First-principles data

* Ge1 Se1 Ta2 Te1 (P3m1, trigonal): r²SCAN+rVV10 mean density of states in a window of roughly ±0.2 eV centred on E$_{F}$ 0.313 states/eV per atom
* Ag3 Ni1 (P6$_{3}$/mmc, hexagonal): RPA@r²SCAN E$_{form}$ 0.18 eV atom⁻¹
* Fe6 Ga1 Sn1 (P-6m2, hexagonal): WC calculated VBM–CBM gap 0.00 eV
* Ag2 S4 Sn1 Zn1 (I222, orthorhombic): PBEsol0 calculated smallest direct gap 3.067 eV
* BaInVF6 (P312): SevenNet-l3i5 (machine-learned potential) average volume per atom 21.6 Å³/atom
* F1 Sb1 Yb1 Zn1 (P4/nmm, tetragonal): SevenNet-0 (machine-learned potential) (remark: doubtful: it relaxed to a cell whose proportions differ from the given one's by over 8%) average volume per atom 20.1 Å³/atom
* La1 Pt1 Si1 Sn2 (I4mm, tetragonal), on the lattice of LaPtGe2Si: HSE06 mean density of states in a window of roughly ±0.2 eV centred on E$_{F}$ 0.211 states/eV per atom
* Ag3AlF8 (C222), +2% uniaxial strain along [100]: AM05 mean density of states in a window of roughly ±0.4 eV centred on E$_{F}$ 0.535 states/eV per atom
* Au1 Cu1 Pd4 Sn4 (Pm, monoclinic), +2.4% uniaxial strain along [010]: PET-OMat-S (machine-learned potential) average volume per atom 19.7 Å³/atom
* La1 Zr1 (Pm-3m, cubic): HSE06 (remark: doubtful) mean density of states in a window of roughly ±0.2 eV centred on E$_{F}$ 1.010 states/eV per atom, average Fermi velocity 3.668 10⁵ m/s
* Al2 As2 In3 Sb3 (Cm, monoclinic), +2% biaxial strain in the (001) plane, other dimensions held: AK13 calculated smallest direct gap 0.755 eV
* C$_{6}$H$_{6}$O$_{7}$ (P2$_{1}$2$_{1}$2$_{1}$, orthorhombic), at 1 GPa: DD-r²SCANH calculated VBM–CBM gap 8.88 eV
* NiVO4 (Imma), -2.4% biaxial strain in the (001) plane: r²SCAN average volume per atom 9.4 Å³/atom
* Sr2RhMnN (P4/mmm): r²SCAN mean density of states in a window of roughly ±0.2 eV centred on E$_{F}$ 0.547 states/eV per atom, spin polarisation in the vicinity of the Fermi level -17.71 %, isotropic shear modulus μ (Hill approximation) 34.04 GPa, E$_{Hill}$ 86.35 GPa, elastic stiffness constant C$_{11}$ 102.4 GPa, elastic stiffness constant C$_{12}$ 11.11 GPa
* Au3 Ti1 (Pmmn, orthorhombic): PBEsol average volume per atom 16.7 Å³/atom
* C2 N3 Ti8 (C2/m, monoclinic), at 3 GPa: r²SCAN d$_{max}$ from C to its first coordination shell 2.123 Å, change in cell volume -1.508 %
* Br2 I4 Nb1 Rb2 (C2/m, monoclinic), +1.5% uniaxial strain along [100]: r²SCAN average volume per atom 39.5 Å³/atom
* Ni3Au2Zn3 (P-4m2), -0.75% uniaxial strain along [001]: r²SCAN cell length a 3.764 Å, lattice constant c 7.470 Å, crystal density 12.02 g/cm³, avg. NN distance r$_{NN}$ 2.623 Å, d$_{min}$(Au–first shell) 2.607 Å, d$_{max}$ from Au to its first coordination shell 2.696 Å
* HfCoSi (R-3m), on the lattice of VCoSi: SevenNet-l3i5 (machine-learned potential) isotropic shear modulus μ (Hill approximation) 41.80 GPa, E$_{Hill}$ 119.1 GPa, elastic stiffness constant C$_{11}$ 297.4 GPa, elastic stiffness constant C$_{12}$ 240.4 GPa, elastic stiffness constant C$_{13}$ 240.6 GPa, elastic stiffness constant C$_{33}$ 321.4 GPa
* HgMg2S2Te (P3m1), -0.5% uniaxial strain along [0001]: r²SCAN mean transverse strain ε$_{trans}$ 0.148 %
* Ag1 Bi2 Ge1 Te4 (P2/m, monoclinic), at 2 GPa: PBEsol mean density of states in a window of roughly ±0.2 eV centred on E$_{F}$ 0.530 states/eV per atom
* As2 Be1 C1 (I-42d, tetragonal): BEEF-vdW average volume per atom 15.8 Å³/atom
* Cs1 S3 Si1 (P-1, triclinic): SCAN+rVV10 (remark: doubtful) reciprocal of the direction-averaged inverse hole effective mass 1.517 m₀
* Fe2 Nb4 Ni1 Pt1 Sn4 (I-4, tetragonal): r²SCAN bulk modulus 167 GPa